Calculated properties

With r²SCAN+rVV10, we obtain for a surface Si atom (bonded to 3 Si, and to N of the adsorbate; 0.2 Å below the adsorbate-free surface's top heavy atom) beside reacted SiH3(NMe2) (split into SiH3 (on Si) and C2H6N (on Si)) on bare Si(100), with buckled dimers (p(2×2)) (coverage 0.85 per nm²) (remark: other products may be lower) a minimum bond distance r_min(Si–Si) of 2.36 Å, a maximum bond distance r_max(Si–Si) of 2.41 Å and a Si–N bond length to the adsorbate of 1.73 Å.

With r²SCAN+rVV10, we obtain for a surface Si atom (bonded to 2 Si and 3 Ti, and to C of the adsorbate; 0.3 Å above the adsorbate-free surface's top heavy atom) beside reacted GaEt3 (split into C4H10Ga (on Si and Ti) and C2H5 (on Si and Ti)) on bare C54-TiSi2(001) (coverage 0.64 per nm²) (remark: the thin slab distorts; the surface is metastable, as it has a lower form; other products may be lower) a minimum bond distance r_min(Si–Si) of 2.42 Å, a maximum bond distance r_max(Si–Si) of 2.46 Å, a length of the shortest silicon–titanium bond of 2.65 Å, a length of the longest silicon–titanium bond of 2.86 Å and a Si–C bond length to the adsorbate of 1.95 Å.